Calculated properties

## MgZn5S2Se4 (#8), neutral vacancy on the Zn sublattice (site 3 of 5), 24-atom cell, from the pure elements
PBEsol results
remark: doubtful
formation energy: 3.84 eV

## Sc2GeO5 (C2/c)
optB88-vdW results
calculated widest gap near the Fermi level: 4.362 eV
calculated gap between filled and empty levels: 4.362 eV

## indium gallium nitride In3GaN4 (#115), neutral N self-interstitial, 32-atom cell
AM05 results
net spin moment of the cell: 1.095 μB
largest spin moment on one atom: 0.442 μB

## molybdenum ruthenium telluride Mo2RuTe4 (#1), neutral vacancy on the Ru sublattice (site 2 of 2), 28-atom cell, from the pure elements
HSE06 results
remark: doubtful: it includes the strain energy of another functional's geometry
formation energy: 3.12 eV

## LaCdInGaAl4 (#99)
rSCAN results
remark: doubtful: it includes the strain energy of another functional's geometry
formation energy: -0.19 eV/atom

## Pd-Ni compound Pd5Ni4 (#71)
PBEsol results
volume: 12.9 Å³/atom

## tantalum iron boride Ta2Fe6B (#225), neutral Ta on the Fe site, 36-atom cell
GAM results
density of states within about 0.4 eV of the Fermi level: 1.018 states/eV per atom
spin polarisation near the Fermi level: -47.33 %
largest spin moment on one atom: 1.577 μB

## barium calcium zinc sulfide BaCaZnS3 (#63), Hg incorporated on the Zn sublattice, 1 in 6
PET-OMat-S (machine-learned potential) results
substitution energy: 1.50 eV

## LiMgCl2Br (P21/m), (010) surface, 11.3 Å film
HSE06 results
calculated band gap: 5.93 eV

## barium lanthanum titanium oxide BaLaTi2O5 (#123), Ca incorporated on the Ba sublattice, 1 in 4
PBEsol+DMFT results
largest lasting moment of a d shell in the paramagnet: 0.176 μB
largest instantaneous moment of a d shell: 1.332 μB

## Sr-Mg-Sn compound Sr2Mg6Sn3 (#189), (10-10) facet, 14.9 Å film
HSE06 results
remark: doubtful: it includes the strain energy of another functional's geometry
surface energy: 0.61 J/m2

## AgP2VS6, Zn incorporated on the P sublattice in a sheet, 1 in 4
PET-OMat-S (machine-learned potential) results
remark: not the ground state
substitution energy: 1.03 eV

## Na2HOBr (P21/m)
HLE16 results
calculated smallest direct gap: 5.828 eV

## Ni-In compound Ni3In4 (#12), (110) facet, 11.6 Å film
PBEsol results
surface energy: 1.23 J/m2

## Pt3Pd3Ge2Si (#143), neutral Si on the Ge site (3-fold site), 27-atom cell
OFR2 results
density of states within about 0.4 eV of the Fermi level: 0.204 states/eV per atom

## Ti-Mn-Ir-Zn compound TiMnIrZn (#216), (110) facet, 6.3 Å film
r2SCAN results
remark: doubtful
mean distance to the nearest neighbour: 2.539 Å
distance between the film's outermost nuclei: 4.607 Å
shortest distance between two atoms: 2.450 Å

## hafnium copper silicide HfCuSi2 (#129)
r2SCAN+SOC results
volume: 15.0 Å³/atom

## Ba3Al2GeSi (#15)
r2SCAN results
density of states within about 0.4 eV of the Fermi level: 0.416 states/eV per atom

## gallium aluminum arsenide GaAlAs2 (#164)
MACE-MPA-0 (machine-learned potential) results
formation energy: -0.12 eV/atom

## Ga3AlN2As2(010) surface (#8), 7.1 Å film
PET-OMAD-S (machine-learned potential) results
surface energy: 0.12 J/m2

## Rh-Ni-Al compound Rh5NiAl6 (#71)
HISS results
volume: 12.8 Å³/atom

## Ir-Pt compound Ir5Pt (#65), (100) facet, 7.7 Å film
rev-vdW-DF2 results
remark: doubtful
density of states within about 0.2 eV of the Fermi level: 1.394 states/eV per atom

## Fe-Pt-Pd-Ni compound Fe4PtPd2Ni3 (#99), (110) facet, 3.7 Å film
PBEsol results
surface energy: 2.34 J/m2

## niobium telluride NbTe4 (#124), (100) facet, 13.0 Å film
AM05 results
surface energy: 0.13 J/m2